1. C15 NbCr₂ [Fd3̄m]: DFT (LDA) density of states within about 0.4 eV of the Fermi level 1.150 states/eV per atom